Calculated properties

Task: estimate the r²SCAN result for SmBiNb2O8 [C2].
Answer: formation energy -2.9 eV per atom

Task: estimate the PBEsol result for Pt3SnP (platinum tin phosphide) [P4mm].
Answer: calculated band gap 0.0 eV